Relaxed structures from a DFT study of interstitial H near the interface of SiO2 on relaxed Si0.5Ge0.5(001)

They can include metastable forms and reference structures, such as a clean host or a free molecule. Learned potentials proposed many of the starting structures, and made any amorphous part.

A periodic cell (Ge47H5O72Si89, charge -1), relaxed in r2SCAN:
213
Lattice="11.1006 0 0 0 11.1006 0 0.0499 0.6202 30.3851" pbc="T T T"
O 10.435 5.536 0.099
O 10.963 0.383 0.308
O 5.369 9.194 0.394
O 3.527 10.968 0.441
Ge 6.636 1.171 0.521
Ge 1.678 7.329 0.474
Si 4.694 4.793 0.699
Si 6.616 6.311 0.73
Si 0.97 1.487 0.807
Si 9.932 10.297 0.792
Si 9.519 4.455 0.898
Si 5.849 8.313 1.701
Si 2.711 0.329 1.825
Ge 5.623 2.942 1.915
Si 2.849 5.75 1.873
Ge 0.101 8.581 1.915
Si 8.234 0.174 2.038
Ge 10.971 3.047 2.106
Si 8.195 5.66 2.314
Ge 4.232 7.194 3.222
Ge 4.124 1.598 3.289
Si 1.454 4.393 3.303
Ge 9.73 7.188 3.343
Si 6.978 9.751 3.29
Si 1.529 9.904 3.296
Ge 9.594 1.58 3.457
Si 6.935 4.178 3.544
Ge 5.532 11.189 4.638
Ge 0.035 0.132 4.694
Si 2.783 3.001 4.705
Ge 0.032 5.729 4.713
Ge 5.508 5.687 4.733
Si 2.854 8.54 4.694
Si 8.366 8.533 4.759
Si 8.32 2.927 4.922
Ge 1.429 1.573 6.092
Si 4.11 4.342 6.138
Si 9.732 4.357 6.149
Ge 1.459 7.135 6.092
Ge 6.99 7.088 6.103
Si 4.158 9.889 6.11
Si 9.724 9.891 6.13
Ge 6.926 1.466 6.153
Ge 0.033 2.978 7.513
Ge 5.539 2.957 7.507
Si 2.763 5.702 7.512
Si 8.344 5.695 7.514
Ge 0.035 8.528 7.512
Ge 5.578 8.531 7.488
Si 2.788 11.248 7.488
Si 8.342 11.214 7.524
Ge 4.129 1.55 8.909
Ge 9.702 1.551 8.886
Si 1.424 4.337 8.908
Si 6.984 4.318 8.887
Ge 4.151 7.112 8.873
Ge 9.696 7.108 8.902
Si 1.442 9.894 8.904
Si 6.979 9.874 8.906
Si 2.784 2.98 10.285
Si 8.348 2.957 10.27
Ge 5.562 5.693 10.261
Ge 11.094 5.668 10.292
Si 2.803 8.517 10.28
Si 8.319 8.517 10.28
Ge 5.577 11.25 10.298
Ge 0.022 11.251 10.295
Si 9.673 9.882 11.641
Ge 1.437 1.586 11.699
Ge 7.001 1.584 11.7
Si 4.155 4.336 11.652
Si 9.687 4.297 11.684
Ge 1.433 7.077 11.658
Ge 6.956 7.112 11.68
Si 4.166 9.874 11.67
Si 8.306 5.663 13.028
Ge 11.065 8.486 12.981
Si 2.84 11.267 13.035
Ge 5.575 3.034 13.065
Ge 11.11 2.984 13.119
Si 2.781 5.644 13.059
Ge 5.554 8.529 13.105
Si 8.346 11.228 13.07
Si 1.386 9.877 14.27
Ge 4.278 1.532 14.443
Ge 9.698 7.013 14.398
Ge 9.685 1.551 14.495
Si 1.46 4.311 14.531
Si 6.932 4.434 14.507
Ge 4.076 7.088 14.453
Si 6.975 9.911 14.477
Si 2.652 8.536 15.718
Si 8.348 3.063 15.805
Si 8.376 8.484 15.754
Ge 0.065 11.185 15.793
Si 2.808 2.842 15.855
Ge 0.1 5.772 15.909
Ge 5.51 5.827 15.948
Ge 5.828 11.419 15.959
Ge 3.817 10.271 16.804
Si 2.017 0.809 16.951
Si 10.215 9.337 16.962
Si 0.884 7.736 17.067
Si 4.213 4.222 17.195
Si 6.955 7.323 17.246
Ge 9.882 4.22 17.255
Si 7.522 1.916 17.638
H 10.854 3.135 17.747
O 8.443 0.545 17.874
O 7.665 6.216 18.194
O 3.292 5.06 18.329
O 6.373 8.445 18.316
H 3.901 9.852 18.273
Si 5.469 2.621 18.432
O 1.823 0.716 18.619
O 9.877 9.639 18.563
H 8.239 2.693 18.733
O 1.061 7.597 18.724
O 4.334 1.473 18.759
Si 8.803 5.429 19.024
Si 8.975 10.841 19.165
Si 2.91 1.513 19.519
O 0.898 5.144 19.53
O 2.274 2.978 19.592
Si 2.394 4.558 19.582
O 9.834 6.537 19.647
Si 0.339 6.637 19.808
Si 6.554 9.075 19.795
O 5.803 3.227 19.919
O 7.634 10.27 19.885
O 9.878 0.602 20.231
O 8.029 4.723 20.279
O 5.115 9.621 20.346
Si 6.585 4.266 20.849
O 7.052 7.948 20.87
O 3.174 1.015 21.024
O 3.009 4.98 21.011
O 5.585 5.535 20.971
O 3.797 7.452 21.083
O 0.698 7.09 21.32
Si 4.153 5.949 21.56
Si 4.29 8.915 21.556
Si 10.412 11.378 21.73
O 3.008 9.75 22.048
O 9.964 9.848 21.97
O 0.905 11.446 22.03
Si 2.503 11.283 22.217
O 6.797 3.537 22.273
Si 6.819 7.964 22.472
O 9.685 1.234 22.807
O 5.378 8.676 22.762
Si 0.512 6.862 22.9
O 6.88 6.474 23.074
O 4.144 5.837 23.178
O 7.957 8.779 23.24
O 11.035 5.403 23.286
Si 9.522 9.088 23.309
O 10.503 7.849 23.501
O 3.031 0.683 23.665
O 1.904 7.098 23.685
Si 6.483 3.084 23.781
O 5.072 2.321 23.925
O 9.696 3.452 24.134
Si 9.185 1.947 24.161
O 7.575 1.982 24.234
Si 3.169 6.361 24.358
Si 10.082 4.947 24.511
Si 7.16 5.924 24.567
O 9.663 9.984 24.611
Si 3.979 1.45 24.729
O 6.538 4.429 24.705
O 8.761 5.85 24.735
O 2.719 5.092 25.241
O 3.936 7.419 25.306
O 9.734 1.255 25.521
O 3.053 2.499 25.53
O 6.524 6.98 25.632
Si 10.15 10.832 25.847
O 4.663 11.555 25.83
O 10.883 4.994 25.908
O 0.657 10.711 26.013
Si 3.13 3.925 26.264
Si 5.178 7.59 26.328
O 5.253 9.154 26.758
O 4.58 4.197 26.921
Si 4.488 10.549 27.103
O 9.467 10.241 27.194
O 2.899 10.296 27.303
Si 1.435 10.933 27.417
O 2.133 3.894 27.512
Si 10.605 5.017 27.489
O 1.391 1.403 27.735
O 4.941 6.708 27.668
O 9.1 5.535 27.811
O 10.804 3.518 28.115
Si 5.137 5.153 28.095
O 6.686 4.715 28.245
O 0.556 6.064 28.155
Si 1.19 2.882 28.318
O 5.005 11.164 28.53
Si 10.143 9.704 28.563
O 0.608 10.164 28.576
O 10.183 8.108 28.741
Si 7.963 5.393 28.952
Si 0.154 7.051 29.381
O 4.393 4.971 29.521
O 7.442 6.796 29.623
H 7.401 2.301 29.662
O 9.319 10.347 29.789
O 1.611 2.867 29.869
O 8.564 4.438 30.134
Si 5.044 11.273 30.173
H 2.758 8.946 30.332

A periodic cell (Ge47H5O72Si89, net moment 1 μB), relaxed in r2SCAN:
213
Lattice="11.1006 0 0 0 11.1006 0 0.0499 0.6202 30.3851" pbc="T T T"
O 10.396 5.584 0.136
O 10.929 0.355 0.319
O 5.371 9.185 0.396
O 3.527 10.955 0.444
Ge 6.632 1.165 0.524
Ge 1.672 7.327 0.484
Si 4.688 4.787 0.693
Si 6.613 6.298 0.728
Si 0.95 1.46 0.773
Si 9.914 10.262 0.811
Si 9.514 4.457 0.907
Si 5.847 8.302 1.699
Si 2.696 0.322 1.814
Ge 5.612 2.934 1.913
Si 2.844 5.743 1.873
Ge 0.096 8.565 1.934
Si 8.22 0.162 2.043
Ge 10.979 3.039 2.082
Si 8.179 5.646 2.324
Ge 4.224 7.19 3.22
Ge 4.107 1.592 3.283
Si 1.446 4.384 3.297
Ge 9.714 7.175 3.349
Si 6.964 9.744 3.295
Si 1.521 9.901 3.299
Ge 9.591 1.58 3.44
Si 6.914 4.169 3.549
Ge 5.515 11.182 4.635
Ge 0.022 0.132 4.688
Si 2.77 2.996 4.701
Ge 0.019 5.716 4.71
Ge 5.492 5.685 4.732
Si 2.847 8.536 4.692
Si 8.353 8.528 4.76
Si 8.314 2.92 4.913
Ge 6.916 1.461 6.144
Ge 1.414 1.57 6.088
Si 4.092 4.343 6.132
Si 9.718 4.35 6.149
Ge 1.446 7.129 6.083
Ge 6.974 7.084 6.101
Si 4.145 9.885 6.113
Si 9.711 9.891 6.122
Ge 0.02 2.973 7.513
Ge 5.526 2.959 7.488
Si 2.743 5.699 7.508
Si 8.326 5.691 7.51
Ge 0.022 8.526 7.498
Ge 5.566 8.527 7.489
Si 2.772 11.247 7.484
Si 8.328 11.21 7.52
Ge 9.687 1.547 8.885
Ge 4.114 1.562 8.893
Si 1.404 4.339 8.909
Si 6.96 4.315 8.878
Ge 4.13 7.111 8.869
Ge 9.682 7.111 8.888
Si 1.424 9.89 8.894
Si 6.966 9.873 8.903
Si 2.77 2.984 10.282
Si 8.326 2.96 10.259
Ge 5.535 5.686 10.256
Ge 11.069 5.674 10.286
Si 2.781 8.517 10.272
Si 8.308 8.514 10.274
Ge 11.109 11.242 10.291
Ge 5.56 11.264 10.275
Si 4.146 9.898 11.638
Si 9.663 9.873 11.642
Ge 1.42 1.588 11.688
Ge 6.98 1.587 11.689
Si 4.126 4.342 11.664
Si 9.648 4.308 11.671
Ge 1.41 7.079 11.652
Ge 6.941 7.101 11.661
Si 8.268 5.656 13.039
Ge 5.526 8.535 13.041
Ge 11.049 8.478 12.992
Si 2.821 11.267 13.028
Ge 11.083 2.998 13.083
Ge 5.576 3.052 13.064
Si 2.749 5.657 13.07
Si 8.343 11.245 13.055
Si 1.369 9.885 14.272
Ge 4.24 1.583 14.432
Ge 9.674 6.995 14.401
Ge 4.065 7.134 14.416
Si 7.001 9.849 14.41
Ge 9.673 1.575 14.477
Si 1.409 4.308 14.522
Si 6.896 4.438 14.548
Si 2.607 8.515 15.723
Si 8.284 3.015 15.837
Si 8.363 8.46 15.761
Ge 0.046 11.203 15.776
Ge 5.685 11.234 15.823
Si 2.755 2.856 15.865
Ge 0.03 5.72 15.937
Ge 5.451 5.886 15.955
Ge 3.713 10.26 16.874
Si 1.972 0.855 16.963
Si 3.551 4.788 16.96
Si 10.188 9.369 16.958
Si 0.825 7.711 17.073
Si 7.156 1.479 17.192
Ge 9.801 4.155 17.324
Si 6.929 7.323 17.259
H 10.794 3.091 17.817
O 8.418 0.813 18.039
H 5.443 3.903 17.957
O 7.61 6.194 18.206
O 6.385 8.471 18.312
H 3.91 9.92 18.35
O 9.835 9.763 18.528
O 1.811 0.816 18.621
Si 5.669 2.573 18.59
O 3.256 4.92 18.58
O 4.215 1.855 18.736
O 1.044 7.589 18.723
Si 8.772 5.457 19.049
Si 8.955 10.937 19.212
Si 2.857 1.596 19.579
O 0.806 5.164 19.64
O 9.791 6.608 19.603
Si 2.268 4.523 19.804
Si 0.29 6.687 19.839
Si 6.577 9.061 19.809
O 2.076 2.95 19.931
O 7.63 10.282 19.886
O 6.294 2.808 20.067
O 9.888 0.64 20.286
O 8.072 4.735 20.328
O 5.137 9.588 20.36
O 7.076 7.901 20.848
O 5.502 5.155 20.948
O 3.278 0.883 20.953
Si 6.724 4.092 20.95
O 4.005 7.35 21.134
O 2.889 5.028 21.194
O 0.631 7.208 21.327
Si 4.208 5.825 21.637
Si 4.374 8.856 21.599
Si 10.476 11.402 21.768
O 9.981 9.89 22.022
O 0.987 11.412 21.986
O 3.064 9.664 22.067
Si 2.584 11.216 22.19
O 7.012 3.505 22.409
Si 6.884 7.898 22.463
O 5.493 8.695 22.786
O 9.819 1.291 22.857
Si 0.577 6.94 22.919
O 6.848 6.39 23.029
O 8.097 8.589 23.22
O 11.035 5.503 23.273
O 4.257 5.747 23.253
Si 9.592 9.108 23.368
O 3.13 0.664 23.611
O 2.034 7.063 23.587
O 10.719 8.01 23.639
O 5.2 2.262 23.949
Si 6.608 3.039 23.896
Si 9.321 1.977 24.231
O 9.781 3.499 24.173
O 7.712 1.962 24.374
Si 3.232 6.328 24.369
Si 10.117 5.016 24.512
Si 7.173 5.911 24.553
O 9.53 10.059 24.64
Si 4.045 1.427 24.712
O 8.778 5.899 24.686
O 6.602 4.407 24.785
O 2.717 5.096 25.259
O 3.963 7.416 25.306
O 3.105 2.505 25.454
O 9.928 1.288 25.565
O 6.544 6.993 25.591
O 4.671 11.533 25.841
O 10.909 5.104 25.909
Si 10.172 10.822 25.872
O 0.666 10.549 26.007
Si 3.147 3.901 26.247
Si 5.21 7.585 26.323
O 5.284 9.143 26.767
O 4.588 4.179 26.92
Si 4.503 10.527 27.114
O 9.473 10.274 27.227
O 2.918 10.252 27.313
Si 1.443 10.864 27.4
O 2.135 3.831 27.476
Si 10.612 5.012 27.487
O 1.365 1.351 27.631
O 4.984 6.689 27.653
O 9.105 5.525 27.81
O 10.791 3.479 28.029
Si 5.152 5.134 28.092
Si 1.164 2.82 28.248
O 0.571 6 28.225
O 6.696 4.685 28.255
O 5.011 11.156 28.536
Si 10.154 9.69 28.575
O 0.619 10.156 28.601
O 10.211 8.088 28.693
Si 7.971 5.376 28.953
Si 0.151 7.04 29.396
O 4.392 4.969 29.514
O 7.442 6.777 29.625
H 7.401 2.298 29.67
O 1.57 2.789 29.804
O 9.317 10.283 29.816
O 8.582 4.426 30.134
Si 5.045 11.265 30.177
H 2.754 8.947 30.353

A periodic cell (Ge47H5O72Si89, charge +1), relaxed in r2SCAN:
213
Lattice="11.1006 0 0 0 11.1006 0 0.0499 0.6202 30.3851" pbc="T T T"
O 10.412 5.568 0.137
O 10.941 0.366 0.334
O 5.369 9.187 0.418
Ge 6.637 1.165 0.536
Ge 1.675 7.328 0.489
O 3.529 10.961 0.459
Si 4.689 4.787 0.706
Si 6.612 6.3 0.74
Si 0.956 1.473 0.798
Si 9.92 10.276 0.819
Si 9.516 4.456 0.912
Si 5.85 8.303 1.716
Si 2.701 0.326 1.829
Ge 5.618 2.936 1.923
Si 2.844 5.745 1.883
Ge 0.1 8.57 1.936
Si 8.225 0.166 2.056
Ge 10.975 3.043 2.104
Si 8.185 5.649 2.332
Ge 4.225 7.188 3.232
Ge 4.116 1.595 3.296
Si 1.45 4.387 3.311
Si 6.972 9.745 3.308
Si 1.524 9.901 3.308
Ge 9.722 7.179 3.354
Ge 9.592 1.58 3.457
Si 6.922 4.171 3.557
Ge 5.521 11.183 4.646
Ge 0.027 0.131 4.698
Si 2.778 2.997 4.712
Ge 0.024 5.72 4.72
Ge 5.497 5.684 4.74
Si 2.851 8.536 4.702
Si 8.362 8.527 4.771
Si 8.317 2.923 4.927
Ge 1.422 1.568 6.096
Si 4.103 4.34 6.145
Ge 1.453 7.129 6.094
Ge 6.982 7.081 6.108
Si 4.152 9.884 6.121
Si 9.719 9.89 6.134
Ge 6.923 1.46 6.155
Si 9.725 4.352 6.158
Ge 0.03 2.973 7.518
Ge 5.537 2.955 7.503
Si 2.752 5.698 7.518
Si 8.334 5.69 7.52
Ge 0.031 8.526 7.51
Ge 5.575 8.525 7.492
Si 2.779 11.244 7.493
Si 8.337 11.209 7.529
Ge 9.699 1.547 8.892
Ge 4.121 1.556 8.902
Si 1.413 4.335 8.915
Si 6.975 4.311 8.892
Ge 4.142 7.11 8.875
Ge 9.688 7.11 8.897
Si 1.434 9.888 8.906
Si 6.973 9.87 8.909
Si 2.778 2.98 10.287
Si 8.347 2.956 10.275
Ge 5.547 5.684 10.261
Ge 11.079 5.67 10.29
Si 2.793 8.511 10.28
Si 8.315 8.515 10.282
Ge 0.017 11.242 10.301
Ge 5.567 11.256 10.283
Si 4.158 9.886 11.649
Si 9.673 9.872 11.648
Ge 1.433 1.586 11.7
Ge 6.995 1.574 11.691
Si 4.137 4.337 11.662
Si 9.676 4.303 11.69
Ge 1.419 7.073 11.656
Ge 6.953 7.096 11.668
Si 8.295 5.662 13.045
Ge 11.059 8.474 12.993
Si 2.827 11.253 13.033
Ge 5.588 3.045 13.056
Ge 11.106 2.99 13.116
Si 2.756 5.642 13.069
Ge 5.537 8.522 13.056
Si 8.353 11.237 13.065
Si 1.37 9.882 14.276
Ge 4.254 1.572 14.42
Ge 9.698 6.995 14.414
Ge 4.046 7.128 14.417
Si 7.019 9.832 14.42
Ge 9.677 1.572 14.492
Si 6.908 4.437 14.527
Si 1.429 4.32 14.554
Si 2.607 8.518 15.726
Si 8.299 3.042 15.845
Si 8.38 8.451 15.779
Ge 0.048 11.198 15.787
Ge 5.688 11.214 15.821
Si 2.764 2.811 15.876
Ge 5.502 5.924 15.92
Ge 0.039 5.729 15.968
Ge 3.73 10.233 16.888
Si 1.973 0.808 16.995
Si 10.192 9.369 16.975
Si 4.016 4.429 17.066
Si 0.833 7.732 17.096
Si 7.213 1.441 17.152
Ge 9.816 4.157 17.349
Si 6.956 7.326 17.292
H 5.289 3.645 17.733
H 10.796 3.078 17.828
O 8.469 0.818 18.021
O 7.604 6.173 18.235
O 6.391 8.466 18.338
O 3.255 5.009 18.392
H 3.93 9.87 18.355
O 9.833 9.749 18.547
Si 5.682 2.356 18.618
O 1.802 0.735 18.657
O 1.055 7.648 18.745
O 4.251 1.655 18.795
Si 8.79 5.461 19.072
Si 8.967 10.938 19.219
O 0.846 5.202 19.546
Si 2.829 1.558 19.594
O 9.81 6.618 19.6
O 2.136 2.992 19.693
Si 2.311 4.568 19.658
Si 0.31 6.708 19.835
Si 6.57 9.088 19.827
O 7.604 10.33 19.86
O 6.212 2.973 19.98
O 9.885 0.645 20.294
O 8.105 4.744 20.363
O 5.128 9.622 20.364
O 5.543 5.296 20.915
O 7.082 7.954 20.881
O 3.184 0.998 21.044
Si 6.708 4.182 20.95
O 2.96 5.011 21.049
O 3.941 7.399 21.108
O 0.652 7.168 21.336
Si 4.196 5.878 21.592
Si 4.34 8.891 21.594
Si 10.427 11.394 21.795
O 3.034 9.711 22.045
O 9.92 9.88 22.012
O 0.931 11.403 22.046
Si 2.529 11.242 22.25
O 6.905 3.498 22.374
Si 6.854 7.931 22.495
O 5.444 8.704 22.786
O 9.748 1.283 22.861
Si 0.554 6.921 22.932
O 6.831 6.417 23.044
O 4.203 5.753 23.199
O 11.025 5.479 23.284
O 8.037 8.64 23.28
Si 9.557 9.11 23.378
O 2 7.07 23.616
O 10.661 7.982 23.607
O 3.086 0.649 23.673
Si 6.546 3.052 23.887
O 5.137 2.281 23.958
Si 9.261 1.979 24.237
O 9.729 3.497 24.159
O 7.65 1.973 24.351
Si 3.216 6.323 24.363
Si 10.096 5.001 24.521
Si 7.162 5.924 24.566
O 9.569 10.067 24.64
O 8.765 5.9 24.689
Si 4.016 1.429 24.755
O 6.57 4.424 24.763
O 2.724 5.079 25.246
O 3.97 7.4 25.29
O 3.072 2.493 25.506
O 9.86 1.299 25.576
O 6.541 6.999 25.611
O 10.89 5.072 25.915
Si 10.163 10.844 25.888
O 4.679 11.541 25.863
O 0.661 10.616 26.023
Si 3.134 3.905 26.27
Si 5.197 7.583 26.333
O 5.26 9.14 26.773
O 4.58 4.177 26.932
Si 4.497 10.531 27.133
O 9.466 10.269 27.231
O 2.908 10.275 27.325
Si 1.437 10.895 27.425
O 2.123 3.865 27.501
Si 10.602 5.02 27.499
O 1.368 1.377 27.686
O 4.962 6.686 27.659
O 9.095 5.534 27.817
O 10.787 3.499 28.069
Si 5.143 5.134 28.104
O 0.56 6.029 28.207
Si 1.165 2.85 28.287
O 6.689 4.692 28.261
Si 10.145 9.699 28.586
O 0.61 10.162 28.608
O 5.013 11.15 28.554
O 10.194 8.099 28.726
Si 7.964 5.382 28.961
Si 0.148 7.047 29.401
O 4.39 4.969 29.529
O 7.435 6.782 29.636
H 7.409 2.299 29.684
O 1.578 2.827 29.841
O 9.313 10.309 29.823
O 8.576 4.432 30.143
Si 5.047 11.266 30.194
H 2.757 8.949 30.361

A periodic cell (Ge47H5O72Si89, net moment 1 μB), relaxed in r2SCAN:
213
Lattice="11.1006 0 0 0 11.1006 0 0.0499 0.6202 30.3851" pbc="T T T"
O 10.426 5.55 0.121
O 10.953 0.357 0.327
O 5.374 9.181 0.406
Ge 6.643 1.155 0.529
Ge 1.682 7.319 0.483
O 3.531 10.952 0.452
Si 4.698 4.778 0.704
Si 6.619 6.295 0.738
Si 0.965 1.465 0.798
Si 9.929 10.269 0.815
Si 9.524 4.448 0.904
Si 5.855 8.297 1.707
Si 2.709 0.316 1.827
Ge 5.628 2.926 1.919
Si 2.853 5.736 1.877
Ge 0.108 8.561 1.931
Si 8.234 0.158 2.051
Ge 10.981 3.035 2.101
Si 8.195 5.642 2.325
Ge 4.237 7.177 3.228
Ge 4.128 1.581 3.29
Si 1.461 4.375 3.306
Si 6.981 9.734 3.3
Si 1.535 9.89 3.304
Ge 9.734 7.168 3.35
Ge 9.603 1.569 3.456
Si 6.937 4.159 3.55
Ge 5.533 11.17 4.642
Ge 0.04 0.119 4.695
Si 2.79 2.982 4.706
Ge 0.036 5.707 4.716
Ge 5.512 5.67 4.736
Si 2.861 8.524 4.698
Si 8.373 8.515 4.765
Si 8.329 2.912 4.924
Ge 1.436 1.556 6.094
Si 4.119 4.32 6.138
Ge 1.466 7.115 6.09
Ge 6.997 7.068 6.105
Si 4.165 9.87 6.117
Si 9.731 9.875 6.128
Ge 6.934 1.447 6.15
Si 9.739 4.339 6.156
Ge 5.554 2.94 7.505
Ge 0.041 2.958 7.517
Si 2.767 5.675 7.505
Si 8.351 5.678 7.519
Ge 0.043 8.511 7.508
Ge 5.587 8.509 7.49
Si 2.795 11.232 7.489
Si 8.347 11.195 7.52
Ge 4.142 1.536 8.904
Ge 9.705 1.53 8.884
Si 1.43 4.32 8.91
Si 6.997 4.298 8.894
Ge 4.159 7.077 8.861
Ge 9.706 7.095 8.901
Si 1.451 9.873 8.899
Si 6.99 9.854 8.903
Si 8.368 2.943 10.28
Si 2.799 2.966 10.282
Ge 5.568 5.668 10.264
Ge 11.102 5.655 10.293
Si 2.811 8.479 10.258
Si 8.329 8.501 10.282
Ge 0.024 11.226 10.287
Ge 5.59 11.233 10.287
Si 4.184 9.829 11.627
Si 9.688 9.858 11.647
Ge 1.439 1.569 11.673
Ge 7.011 1.564 11.696
Si 4.159 4.32 11.664
Si 9.707 4.288 11.697
Ge 1.44 7.063 11.658
Ge 6.971 7.084 11.675
Si 8.307 5.64 13.042
Ge 11.067 8.454 12.997
Si 2.807 11.181 12.954
Ge 0.064 2.99 13.125
Ge 5.592 3.019 13.069
Si 2.796 5.649 13.069
Ge 5.555 8.495 13.085
Si 8.383 11.234 13.067
Ge 4.232 1.463 14.338
Si 1.385 9.856 14.271
Ge 9.714 6.969 14.419
Si 7.043 9.834 14.422
Ge 9.72 1.577 14.483
Si 6.921 4.428 14.535
Ge 4.084 7.087 14.473
Si 1.506 4.325 14.566
Si 2.63 8.512 15.735
Si 8.332 3.036 15.817
Si 8.408 8.452 15.772
Ge 0.119 11.232 15.776
Ge 5.716 11.238 15.81
Si 2.917 2.901 15.943
H 4.561 3.11 15.927
Ge 0.08 5.728 15.981
Ge 5.501 5.838 15.99
Ge 3.772 10.232 16.878
Si 2.066 0.844 16.988
Si 10.209 9.421 16.959
Si 0.842 7.754 17.108
Si 7.107 1.594 17.16
Ge 9.827 4.157 17.349
Si 6.959 7.319 17.27
Si 4.167 4.369 17.387
H 10.811 3.083 17.838
O 8.321 0.932 18.088
O 7.628 6.19 18.226
O 6.393 8.466 18.316
H 3.952 9.854 18.341
Si 5.47 2.683 18.425
O 3.308 5.23 18.549
O 9.787 9.861 18.494
O 1.84 0.781 18.644
O 4.34 1.556 18.829
O 1.052 7.654 18.758
Si 8.794 5.469 19.079
Si 8.893 11.011 19.203
Si 2.905 1.579 19.573
O 2.27 3.047 19.636
O 0.856 5.203 19.618
O 9.818 6.628 19.601
Si 2.354 4.631 19.722
O 6.187 3.107 19.821
Si 0.313 6.712 19.849
Si 6.553 9.085 19.806
O 7.589 10.318 19.874
O 9.837 0.678 20.295
O 5.102 9.598 20.344
O 8.094 4.799 20.387
Si 6.667 4.209 20.884
O 7.064 7.951 20.866
O 5.515 5.344 20.953
O 3.159 1.042 21.061
O 3.873 7.404 21.129
O 2.918 4.996 21.186
O 0.634 7.203 21.35
Si 4.168 5.896 21.638
Si 4.312 8.893 21.58
Si 10.404 11.406 21.775
O 3.023 9.734 22.039
O 9.898 9.893 22.006
O 0.906 11.403 22.028
Si 2.505 11.262 22.236
O 6.844 3.462 22.293
Si 6.837 7.938 22.474
O 5.42 8.696 22.773
O 9.751 1.29 22.865
Si 0.522 6.937 22.938
O 6.848 6.426 23.028
O 10.985 5.495 23.282
O 4.216 5.826 23.254
O 8.004 8.668 23.27
Si 9.526 9.126 23.367
O 1.958 7.08 23.648
O 10.622 7.993 23.615
O 3.038 0.652 23.682
Si 6.514 3.042 23.814
O 5.106 2.271 23.925
Si 9.23 1.984 24.223
O 9.695 3.504 24.163
O 7.619 1.969 24.299
Si 3.184 6.351 24.391
Si 10.066 5.008 24.52
Si 7.134 5.916 24.545
O 9.54 10.078 24.637
Si 3.994 1.428 24.737
O 6.548 4.409 24.701
O 8.735 5.898 24.726
O 2.703 5.083 25.252
O 3.901 7.425 25.354
O 3.075 2.498 25.514
O 9.809 1.31 25.579
O 6.485 6.976 25.592
O 4.67 11.543 25.846
O 10.881 5.067 25.906
Si 10.135 10.857 25.879
O 0.637 10.642 26.011
Si 3.136 3.914 26.267
Si 5.171 7.587 26.344
O 5.261 9.147 26.775
O 4.585 4.202 26.919
Si 4.488 10.537 27.117
O 9.455 10.268 27.228
O 2.897 10.281 27.302
Si 1.427 10.904 27.407
O 2.14 3.867 27.512
Si 10.607 5.023 27.49
O 1.367 1.382 27.685
O 4.969 6.702 27.685
O 9.102 5.535 27.819
O 10.799 3.508 28.074
Si 5.148 5.142 28.103
O 0.567 6.04 28.186
Si 1.175 2.855 28.29
O 6.694 4.695 28.255
O 5 11.153 28.543
Si 10.143 9.698 28.578
O 0.608 10.161 28.59
O 10.195 8.098 28.727
Si 7.969 5.379 28.959
Si 0.155 7.045 29.391
O 4.398 4.957 29.527
O 7.445 6.78 29.634
H 7.414 2.287 29.675
O 1.587 2.824 29.844
O 9.318 10.309 29.819
O 8.578 4.425 30.139
Si 5.047 11.259 30.183
H 2.764 8.94 30.352
